DFT results

Q: What does r2SCAN+rVV10 give for tetragonal BiAuRa in I4₁md?
A: The net magnetic moment μ is 0.00 μB/atom.

Task: estimate the r2SCAN+rVV10 result for trigonal Be₃LaKO₅ in P321.
Answer: net magnetic moment μ 0.00 μB/atom